Calculations on an adsorbed molybdenum cluster of 6 atoms on clean distorted cubic TaN(100) (most stable three-dimensional or standing geometry) with DFT-PBEsol (remark: a soft, vacancy-free slab, unlike the real crystal) yield a minimum intra-cluster Mo-Mo bond length of 2.41 Å, a minimum distance to surface N atoms of 2.02 Å, an overall charge state of the cluster from Bader charge analysis of 0.48 e, a net spin magnetization of the cluster by Hirshfeld partitioning of 0.0 Bohr magnetons and a cluster–support adhesion energy, E_adh (gas-phase cluster fixed in the adsorbed geometry as reference, positive for binding) of 16.38 eV.
Calculations on gaseous GaCl(OH2) (name: aquachlorogallium) with r2SCAN-D4//ωB97X-D3(BJ) (remark: not checked against measurements) yield a vertical IP of 9.24 eV, an adiabatic IP of 8.50 eV, an adiabatic EA with the anion optimized to a complex of weakly interacting fragments of 0.44 eV and a vertical electron detachment energy of the weakly bound anionic fragment complex of 0.92 eV.
Calculations on the reaction C2H2* → 2 CH* on Rh(211) with optB88-vdW//rev-vdW-DF2 (remark: the same calculation in rev-vdW-DF2 missed its lab check; a much lower path may exist) yield an Ea from the adsorbed reactant of 1.21 eV and a transition-state energy referenced to the vapor-phase reactant of -1.77 eV.
Calculations on an O atom (neighbours Zn at 1.93 Å (which has 4 O), Zn at 1.94 Å (4 O), In at 2.01 Å (5 O), Zn at 2.16 Å (5 O)) in amorphous In-Ga-Zn oxide (In:Ga:Zn = 4:1:1) (defect-free, quenched sample 1, 1 eV broadening, energy scale calibrated to ZnO's measured peak) with r2SCAN with half a core hole (remark: not checked against measurements; a learned potential made the glass) yield an O K-edge XANES peak height (absolute cross section, peak 1 of 4) of 1.04 Mb, an absolute height of the 2nd of 4 peaks in the oxygen K-edge absorption spectrum of 0.88 Mb, a σ_peak (O K-edge XAS, peak 3 of 4) of 0.87 Mb and an absolute height of the 4th of 4 oxygen K-edge XAS peaks of 0.56 Mb.
Calculations on the reaction Ir(CH3C(O)CC(CH3)O)(acac)2* → Ir(acac)2* + CH3C(O)CC(CH3)O* on Ir(211) (acac: acetylacetonate) with harmonic transition-state theory on rev-vdW-DF2 (remark: this method missed its lab check on barriers; the barrier may be too low, as DFT didn't follow the whole path) yield a log10 kf(200 °C) in s⁻¹ of 10.1, a log10 kf(300 °C) in s⁻¹ of 10.6, a log10 kf(400 °C) in s⁻¹ of 10.9 and a log10 kb (s⁻¹ per site, unit coverages) at 300 °C of -9.3.
With ωB97M-V//ωB97X-D3(BJ), we obtain for the gas-phase dissociation Mo(PMe3)⁺ → Mo + PMe3⁺ (remark: not checked against measurements) a dissociation energy (T = 0 K) of 3.32 eV.
With harmonic transition-state theory on RPBE//rev-vdW-DF2, we obtain for the reaction CH2CCC* + O* → CHCCC* + OH* on Ru(0001) a log10 of the forward rate constant in site⁻¹ s⁻¹ at 200 °C and unit coverages of -4.4, a log10 of the forward rate constant in site⁻¹ s⁻¹ at 300 °C and unit coverages of -1.3, a log10 of the forward rate constant in site⁻¹ s⁻¹ at 400 °C and unit coverages of 1.0 and a log10 kb (s⁻¹ per site, unit coverages) at 300 °C of 3.5.
Calculations on a Ga atom (bonded to 5 O; 3.81 Å from the defect) at an O vacancy holding one H (charge +1; as H on metal; the missing O was bonded to 1 In, 1 Ga and 2 Zn; nearest metals Ga at 1.9 Å, Zn at 2.1 Å, Zn at 2.5 Å, In at 2.6 Å and Ga at 3.5 Å) in melt-quenched amorphous InGaZnO₄ (quench rate 3 K/ps) with HSE06 on r2SCAN geometries (remark: such values missed their lab check; a learned potential made the glass) yield a ⁷¹Ga NMR quadrupolar coupling parameter C_Q of -16.9 MHz.
With PBE0-D3(BJ), we obtain for the gas-phase reaction HfI4 + H2S → HfI3(SH) + HI a magnitude of the imaginary frequency at the transition state of 107 1/cm, a S-H distance of the breaking bond at the TS of 1.898 Å, a Hf-I distance of the breaking bond at the TS of 3.304 Å, a forming I-H bond length in the transition state of 1.741 Å and a forming Hf-S bond length in the transition state of 2.502 Å.
With HSE06+D3(BJ)//r2SCAN+rVV10, we obtain for a 6-atom Ir cluster on bare wurtzite ZnO(10-10) (unreacted with the surface) (remark: the same calculation in r2SCAN+rVV10 missed its lab check; a larger cell may hold a lower, longer shape; rests on an intact structure that is metastable against reacting with the surface; the program warned about an electronic state; the flat form isn't level) an energy of the heaped or upright form less the flat-lying form of 0.03 eV.
With RPBE//r2SCAN+rVV10, we obtain for the reaction Cl* + H* → HCl(g) (recombinative desorption) at neighbouring atoms of two dimers in one row (Si-Cl and Si-H) on otherwise clean Si0.5Ge0.5(001)-2×1, strained to the lattice of Si (−2.0%) (2.36 nm² cell) (remark: not checked against measurements; one random arrangement of the alloy) a ΔE_rxn (separated products) of 2.02 eV, a pre-desorption reaction energy (to adsorbed products) of 2.02 eV and a desorption energy E_des (gaseous product) of 0.01 eV.
Calculations on the reaction 3 IrCp(CO)2(g) + 5/3 Si3H8(g) → Ir3Si5(s) + 3 CpH(g) + 6 CO(g) + 31/6 H2(g) with CCSD(T) with measured sublimation enthalpies and rev-vdW-DF2's formation energy of the solid yield an enthalpy of reaction at 298 K of -3.80 eV.
Calculations on CrB-type scandium monosilicide (geometry optimized at the r²SCAN level, axis convention c < a < b) with PBEsol + Boltzmann transport with a constant relaxation time (remark: the same calculation in r2SCAN missed its lab check on Hall coefficients for a constant mean free path; so anisotropic that a polycrystal's value can lie far from the mean) yield an ordinary Hall coefficient for B ∥ a and ωcτ ≪ 1 at 295 K (RH < 0 for electrons) of 0.572 ×10⁻¹⁰ m³/C, a 295 K ordinary Hall coeff. (low field, B along b, − for electrons, + for holes) of 2.99 ×10⁻¹⁰ m³/C, a weak-field ordinary Hall constant at 295 K for a c-axis field (positive if hole-like) of 7.85 ×10⁻¹⁰ m³/C and an ordinary RH at 295 K (low-field limit, directional average, negative if electron-like) of 3.80 ×10⁻¹⁰ m³/C.
Calculations on Si₂Cl₆/C54-TiSi₂(111) (Si-terminated) with optB88-vdW//rev-vdW-DF2 (remark: the same calculation in rev-vdW-DF2 missed its lab check on binding energies) yield a Gibbs adsorption energy within the harmonic approximation at 200 °C and 10 Pa of 0.67 eV, a Gibbs adsorption energy within the harmonic approximation at 300 °C and 10 Pa of 0.92 eV and a Gibbs adsorption energy within the harmonic approximation at 400 °C and 10 Pa of 1.18 eV.
With transition-state theory on PBEsol with r2SCAN+rVV10's prefactor, we obtain for an Mo adatom at a close-packed step on Mo(110) with Sb at alternate step-edge sites (remark: the same calculation in r2SCAN+rVV10 missed its lab check on barriers; the adatom is metastable, as it's lower once it enters or rearranges the surface; the added element's arrangement is assumed) a rate constant k(25 °C) per path for descent of the step by hopping of 1.2e-40 s⁻¹, a rate constant k(100 °C) per path for descent of the step by hopping of 4.3e-30 s⁻¹, a rate constant k(250 °C) per path for descent of the step by hopping of 4.6e-18 s⁻¹ and a rate constant k(400 °C) per path for descent of the step by hopping of 2.1e-11 s⁻¹.
Calculations on the aqueous cleavage of the Ge-H bond of Ge(SiH3)3-H (a cluster model of SiGe) by OH⁻ (3 further explicit waters, etchant at 1 mol/L, direct path with no adduct) with PBE0-D3(BJ)/SMD//B3LYP-D4 (remark: this method missed its lab check; ωB97M-V's barriers for Ge and SiGe are far above those from measured etch rates) yield a largest free energy barrier at 25 °C measured from the reactants or any preceding minimum of 119.3 kJ/mol and a log10(k_Eyring/s⁻¹) per bond at 25 °C with 1 mol/L etchant of -8.1.
Calculations on an N atom (bonded to 3 Si at 1.70 to 1.73 Å; 6.1 Å from the defect's centre; 1.9 Å into the amorphous Si4O5N2 from the interface) at a Si vacancy (charge -1; spin moment 1 μB; 1.8 Å into the Si from the interface) in a stack of (001)Si/Si₄O₅N₂ structure with PBEsol ΔSCF on HSE06 geometries (remark: atoms' shifts narrowly missed their lab check; one small model of the interface) yield a N 1s core-level shift in the initial-state approximation, relative to the average for atoms inside the amorphous Si₄O₅N₂ in the absence of the defect of -0.66 eV and a core-hole relaxation contribution to the N 1s chemical shift vs. the defect-free a-Si₄O₅N₂ interior average of -0.28 eV.
Calculations on H₂SO₄-induced splitting of Sn(OH)₃-OSn(OH)₃ (SnO₂ model cluster) at its Sn–O bond under aqueous conditions (3 additional explicit water molecules, 1 M preassociated etchant, incoming ligand binds to the metal first) with B3LYP-D4/C-PCM (remark: this method missed its lab check; the metal has fewer neighbors than in many solids, so may react far more easily than its film; the metal may hold too few waters; ωB97M-V's barriers on metals are below measured ones; forms with a further bridge, which can be much lower, were left out) yield a Gibbs free energy rise ΔG (25 °C, between the two barrier-defining points of ωB97M-V) of 49.7 kJ/mol.
With HSE06 ΔSCF, we obtain for an O atom (bonded to 1 H at 0.97 Å and 2 In at 2.11 to 2.14 Å; bonded to the added H; 5.0 Å into the amorphous InGaZnO4 from the interface) at interstitial H (charge +1; 5.8 Å into the amorphous InGaZnO4 from the interface) in a stack of a-HfO₂-coated a-InGaZnO₄ (remark: atoms' shifts narrowly missed their lab check; one small model of the interface; includes a wider rearrangement of the stack) an O 1s core-level shift relative to the same atom in the defect-free structure of 1.95 eV.
With vdW-DF2, we obtain for C₂H₂/NiSi(010), clean surface, Pnma setting (b shortest) (adsorbed as the whole molecule, 0.89 per square nanometre) (remark: the thin slab distorts; the surface is metastable, as it has a lower form) a shortest bond length between an C atom of the adsorbate and an Si atom of the surface of 1.89 Å.
Calculations on removal of one neutral bromine atom from gaseous SiFCl₂Br⁻ to leave SiFCl₂⁻ with ωB97M-V//ωB97X-D3(BJ) (remark: not checked against measurements) yield a dissociation energy (T = 0 K) of 1.91 eV.
Calculations on rock-salt Al₀.₇₅Sc₀.₂₅N with 18.8% of the cations replaced by Mg and 6.25% of the N atoms removed for charge neutrality (fully relaxed Al₂₇Sc₁₂Mg₉N₄₅ supercell, one special quasi-random structure) with DFT-PBEsol (remark: not checked against measurements) yield a cell parameter a of 4.236 Å.
Calculations on the reaction W(CO)6 → W(CO)5* + CO on a-SiO₂ with an OH site density of 4.1 sites/nm² (A = 1.45 nm², P = 10 Pa) with transition-state theory on ωB97M-V//r2SCAN+rVV10 (remark: r2SCAN+rVV10 missed its lab check on sticking probabilities; one patch of a glass that a learned potential made; the slab has a lower form) yield a log10 of the net rate per site in s⁻¹ at 150 °C, ignoring competing reactions of -6.3, a log10 of the net rate per site in s⁻¹ at 250 °C, ignoring competing reactions of -5.2, a log10 of the net rate per site in s⁻¹ at 350 °C, ignoring competing reactions of -4.4 and a log10 of the net rate per site in s⁻¹ at 450 °C, ignoring competing reactions of -3.9.
Calculations on P on Al's site in α-Al2O3 (space group R-3c) (charge +2) with DFT-r2SCAN (remark: such values missed their lab check, which had only other elements) yield an initial-state Al 2p core-level binding energy shift relative to the pristine crystal for an atom 2.7 Å from the defect center of 0.99 eV, an initial-state Al 2p core-level shift (CLS) in binding energy vs. pristine bulk, mean over 3 atoms 2.8 Å from the defect centre of 0.86 eV, an initial-state Al 2p core-level shift (CLS) in binding energy vs. pristine bulk, mean over 3 atoms 3.3 Å from the defect centre of 0.88 eV and an initial-state Al 2p core-level binding energy shift relative to the pristine crystal for an atom 3.6 Å from the defect center of 0.81 eV.